r2SCAN run on Mg5SeS2Te2 [Imm2] finished: computed band gap = 2.34 eV
TPSS run on orthorhombic W3Ti [Ama2, no. 40] finished: computed band gap = 0.00 eV